* ordered Hf<sub>0.5</sub>Ti<sub>0.5</sub>SnC<sub>2</sub> (P3m1, No. 156): DFT-r2SCAN hole conductivity effective mass (directional harmonic mean) 0.491 mₑ
* Cs<sub>2</sub>Al<sub>2</sub>P<sub>2</sub>S (C2/m, No. 12): EV93 hole conductivity effective mass (directional harmonic mean) 0.750 mₑ
* SrSc<sub>2</sub>Se<sub>4</sub> (Fd-3m, No. 227): DFT-PBEsol (remark: doubtful) hole conductivity effective mass (directional harmonic mean) 1.017 mₑ
* rubidium lead iodide (I4/mcm, No. 140): DFT-PBEsol hole conductivity effective mass (directional harmonic mean) 0.205 mₑ
* K<sub>4</sub>HClBr<sub>2</sub> (P2/m, No. 10): DFT-PBEsol (remark: doubtful) hole conductivity effective mass (directional harmonic mean) 4.808 mₑ
* K<sub>2</sub>LaYTe<sub>4</sub> (P2/m, No. 10): DFT-r2SCAN hole conductivity effective mass (directional harmonic mean) 0.446 mₑ, highest zone-center phonon frequency of the computed cell 166.8 1/cm
* Cd<sub>2</sub>ZnS<sub>2</sub>Te (I-4m2, No. 119): AK13 (remark: doubtful) hole conductivity effective mass (directional harmonic mean) 0.707 mₑ
* Ca3PBrI2 (Pm): DFT (LDA) hole conductivity effective mass (directional harmonic mean) 1.255 mₑ